- WFeCo$_{6}$ (space group I4/mmm), constrained to the WFeIr$_{6}$ lattice: PBEsol+DMFT largest local d moment surviving at long times in the paramagnet 2.882 Bohr magnetons, instantaneous d-shell moment (maximum over sites) 2.998 Bohr magnetons
- Mn$_{2}$Ru$_{5}$RhGa$_{4}$ (space group Cm): PBEsol+DMFT (remark: not the ground state) largest local d moment surviving at long times in the paramagnet 3.010 Bohr magnetons, instantaneous d-shell moment (maximum over sites) 3.302 Bohr magnetons